Calculations on Ti$_2$AsTe$_2$ (space group R$\bar{3}$m) with r2SCAN+rVV10 yield a closest Ti–As contact distance of 2.57 Å and a closest Ti–Te contact distance of 2.77 Å.